Computed values

When CuSc$_{2}$Si$_{2}$ [C2/m] is calculated with DFT-r2SCAN, the bulk modulus B$_{0}$ is 115 GPa.
We ran DFT-r2SCAN on HfRuSi [P-62m] and found that its bulk modulus B$_{0}$ is 214 GPa.
When orthorhombic strontium stannate [Pnma] is calculated with DFT-r2SCAN, the bulk modulus B$_{0}$ is 162 GPa.
We ran DFT-r2SCAN on CaGa$_{8}$Ni$_{4}$ [I4/mmm] and found that its bulk modulus B$_{0}$ is 121 GPa.
We ran DFT-r2SCAN on Al$_{5}$CuIrLa [Imm2] and found that its bulk modulus B$_{0}$ is 102 GPa.
When BiCoSbO6 [P42nm] is calculated with r2SCAN+U, the bulk modulus B$_{0}$ is 172 GPa.
When AlC$_{2}$GaMn$_{4}$ [P-6m2] is calculated with DFT-r2SCAN, the bulk modulus B$_{0}$ is 166 GPa.
When Ba$_{2}$N$_{5}$W$_{2}$ [C2/m] is calculated with DFT-r2SCAN, the bulk modulus B$_{0}$ is 104 GPa.